Simulation summary

Formula  Space group  Case  Functional  Remark  Result
tetragonal (P42/nmc) phase of ZrO2 doped with Nd on 18.8% of cation sites, with 4.69% of the O sites vacant for charge compensation  -  zero pressure, one Zr26Nd6O61 SQS  r²SCAN+rVV10  the tetragonal cell is distorted, and is tetragonal only on average; nearer to cubic than to tetragonal  mean Born effective charge on Nd atoms 4.15 e; mean Born effective charge on Zr atoms 5.40 e; mean Born effective charge on O atoms -2.71 e
single Sb atom on a freestanding h-BN monolayer with a tetravacancy made by removing one boron atom and its three nearest neighbours  -  -  rev-vdW-DF2 on r²SCAN+rVV10 geometries  not checked against measurements  through-plane migration barrier across the sheet from the landing site 2.57 eV
perovskite SrHfO3  -  (111) film at 0% biaxial strain, space group Pnma, pseudocubic axes a ≤ b ≤ c, single domain at 0 K and fixed strain  DFT (LDA)  not checked against measurements  smallest eigenvalue of the static dielectric tensor 26.2; intermediate principal value of the static permittivity tensor 28.9; ε_static (largest eigenvalue) 29.4
Si2CN4  No. 41  Ge_C  r²SCAN with HSE06 band edges  a further charge may be stable  upper limit of the stable charge-state range 1 e; lowest stable charge state q -2 e
low-density amorphous InGaZnO4 (5.53 g/cm³)  -  O atom (neighbours Ga at 1.84 Å (which has 4 O), Zn at 2.05 Å (4 O), Zn at 2.14 Å (4 O), Zn at 2.21 Å (5 O)), pristine, quenched model 5  DFT (r2SCAN)  not checked against measurements; a learned potential made the glass  initial-state chemical shift of the O 1s binding energy from its mean in the defect-free film 0.14 eV
sodium–phosphorus neutral-atom pair in isolation  -  state: lowest found, energy reference: free atoms  scalar-relativistic LDA  not checked against measurements  pair interaction energy at an interatomic distance of 0.8 Å 94.91 eV; pair interaction energy at an interatomic distance of 0.9 Å 59.31 eV; pair interaction energy at an interatomic distance of 1 Å 38.59 eV; pair interaction energy at an interatomic distance of 1.1 Å 26.02 eV; pair interaction energy at an interatomic distance of 1.2 Å 18.05 eV; pair interaction energy at an interatomic distance of 1.3 Å 12.79 eV
an N dangling bond (backed by three Ga) with S in place of the N near the interface of Al2O3 on GaN(0001)  -  1.3 Å into the GaN from interface 2, the N face, (000-1), of GaN against Al2O3  HISS  one site in one model; shallow levels aren't counted  charge state stable throughout the band gap of GaN 0.00 e
tetragonal (P42/nmc) phase of ZrO2 doped with Mg on 6.25% of cation sites, with 3.12% of the O sites vacant for charge compensation  -  zero pressure, one Zr30Mg2O62 SQS  DFT (PBEsol)  not checked against measurements  average ion-clamped dielectric constant ε∞ 5.40
CoSi  No. 198  V_Co–F complex, F coordinated by 1 Si, vacancy formation energy included, F from HF releasing H2, removed Co referenced to elemental Co  DFT (r2SCAN)  not checked against measurements  E_sol (no ZPE) 4.04 eV; ZPE-corrected solution energy 3.98 eV
lone zirconium atom on a free-standing one-layer 1H-MoS2 membrane with a small pore of two neighbouring missing S columns  -  -  RPBE on r²SCAN+rVV10 geometries  not checked against measurements; a trap on the path costs more to leave; assumes that the spin changes freely; leaving the opening costs more  through-plane migration barrier across the sheet from the landing site 2.61 eV
amorphous HfO2 with 6.7 OH per 100 Å² of surface  -  reaction EtI → I* + C2H5* (EtI = iodoethane), cell footprint 1.19 nm², gas pressure set to 10 Pa  transition-state theory on ωB97M-V//r²SCAN+rVV10  r2SCAN+rVV10 missed its lab check on sticking probabilities; one patch of a glass that a learned potential made; the product can fall back, so it assumes a further step that takes 1 s; with estimated vibrations  log10 of net reaction events per site per second at 150 °C, disregarding competing reactions -5.1; log10 of net reaction events per site per second at 250 °C, disregarding competing reactions -4.0; log10 of net reaction events per site per second at 350 °C, disregarding competing reactions -3.2; log10 of net reaction events per site per second at 450 °C, disregarding competing reactions -3.0
clean (10-10) facet of AlN  -  etch step *AlCl + HCl(g) → *AlCl-Cl + H (on 1 N) (HCl splitting its H-Cl bond; once the site has reacted with 1 HCl), 0.93 nm² surface cell  r²SCAN+rVV10  the saddle covers only a later part of the step; charges from the smooth valence density  net charge of the gas-derived atoms at the transition state from Bader analysis -0.42 e